Calculated properties

r²SCAN shifted to the HSE06 gap+SOC run on RbCaSbCl6 (P312) finished: refractive index at 589 nm (across c) = 1.88, refractive index at 589 nm (along c) = 1.85
HSE06 run on Rb2WI6 (I4/m) finished: calculated least direct gap = 1.05 eV
r²SCAN+rVV10 run on C10H10CdCl2N2S2 (C2/c) finished: electron density of states mass = 3.9 m_e, effective density of conduction states at 300 K = 2e+20 per cm³, distance to the next conduction band = 0.00 eV, hole mass = 5.6 m_e, hole density of states mass = 7.9 m_e, effective density of valence states at 300 K = 5.6e+20 per cm³
r2SCAN run on TiPd2In2 (Pmmn) finished: elastic constant (C44) = 40.8 GPa, elastic constant (C55) = 40.4 GPa, elastic constant (C66) = 25.1 GPa
r2SCAN run on antiperovskite Y3AlC finished: states at the Fermi level = 0.092 per eV per atom
r2SCAN run on Ti2Nb2VB6 (Cmmm) finished: permittivity at 633 nm (ε1) = 2.4, permittivity at 633 nm (ε2) = 19
r²SCAN+rVV10 run on C14H20FNOS (P21) finished: nearest neighbours (C–H) = 1.08 Å, nearest neighbours (C–F) = 1.35 Å, nearest neighbours (C–C) = 1.38 Å, nearest neighbours (C–N) = 1.48 Å, nearest neighbours (O–S) = 1.49 Å
r2SCAN run on Cm3SiS6Cl (P21) finished: electrons per atom (filled shells, Cm 6d) = 1.8, electrons per atom (filled shells, Cm 5f) = 7.1, band centre from the valence band top (filled shells, Cm 5f) = -2.57 eV, electrons per atom (filled shells, Si 3p) = 2.1, electrons per atom (filled shells, S 3p) = 4.6, band centre from the valence band top (filled shells, S 3p) = -2.25 eV
r2SCAN run on Zr3AlC2 MAX phase (P6_3/mmc) finished: field gradient Vzz (Al) = -5.22 ×10²¹ V/m², field gradient's asymmetry (Al) = 0.00, quadrupole coupling size (Al) = 18.5 MHz, highest NQR line (Al) = 5.55 MHz, field gradient Vzz (C) = 0.48 ×10²¹ V/m², field gradient's asymmetry (C) = 0.00
r2SCAN run on KB3N2H12 (Cmcm) finished: nearest neighbours (N–H) = 1.02 Å, nearest neighbours (B–H) = 1.21 Å, nearest neighbours (K–H) = 2.61 Å
r2SCAN run on Y2ZrAs3 (I4/mmm) finished: shear modulus = 64.0 GPa, Young's modulus = 157 GPa, Poisson ratio = 0.22, density = 5.94 g/cm³, hydrostatic bulk modulus = 94.6 GPa, universal anisotropy index = 0.67
GW (G0W0@r²SCAN) run on Y2MgSe4 spinel finished: calculated least direct gap = 2.98 eV, quasiparticle weight at valence top = 0.78, quasiparticle weight at conduction bottom = 0.80, calculated band gap with spin-orbit coupling = 2.85 eV, calculated least direct gap with spin-orbit coupling = 2.85 eV
r2SCAN run on Y3Mg3IrPt2 (P-62m) finished: states at the Fermi level = 0.60 per eV per atom
r2SCAN run on AgHf2TeO8 (Cmmm) finished: mean spins with what they induce (Ag) = 0.80 μB
r²SCAN+U run on La8CoMn7O24 (Pm-3m) finished: mean Bader charge (La) = 2.17 e, mean Bader charge (Co) = 1.37 e, mean Bader charge (Mn) = 1.82 e, mean Bader charge (O) = -1.31 e
r2SCAN run on BiOsSe (P21/c), 189Os Mössbauer spectrum finished: isomer shift against a source of ¹⁸⁹Ir (Os) = 1.08 mm/s